Computed values

Task: estimate the r2SCAN+rVV10 result for Mo_Se^× (site 7 of 8) in Ta2WMoSe8 (P1) (24-site supercell, all Δμ = 0 relative to the elemental phases).
Answer: formation energy 4.1 eV

Q: What does hybrid DFT (HSE06) give for Pt_i^× in BaPt2Al2 (P4/nmm) (30-site supercell, all Δμ = 0 relative to the elemental phases) (remark: doubtful: it includes the strain energy of another functional's geometry)?
A: The formation energy is 0.0 eV.

Task: estimate the SevenNet-l3i5 (machine-learned potential) result for V_S^× (site 2 of 5) in TiSn3S5Se3 (P1) (24-site supercell, all Δμ = 0 relative to the elemental phases) (remark: doubtful: it includes the strain energy of another functional's geometry).
Answer: formation energy 0.9 eV

Task: estimate the DFT (r2SCAN) result for H_i^× in La2AsTe (R-3m) (28-site supercell, all Δμ = 0 relative to the elemental phases).
Answer: formation energy -0.1 eV

Q: What does MACE-MPA-0 (machine-learned potential) give for V_Pd^× in CaPdNi3B (P6/mmm) (36-site supercell, all Δμ = 0 relative to the elemental phases)?
A: The formation energy is 1.4 eV.

Task: estimate the DFT (r2SCAN) result for a neutral Li interstitial in ScIn2CrS6 (R3) (40-atom cell, from the pure elements).
Answer: formation energy -1.2 eV

Q: What does r2SCAN+D3(BJ) give for V_Cs^× in CsNa2As (Pmmn) (32-site supercell, all Δμ = 0 relative to the elemental phases)?
A: The formation energy is 1.9 eV.

Task: estimate the DFT (r2SCAN) result for V_Se^× (site 1 of 2) in MnSe (R-3m) (supercell of 24 atoms, under selenium-rich conditions) (remark: not the ground state; doubtful: it includes the strain energy of another functional's geometry).
Answer: formation energy 4.0 eV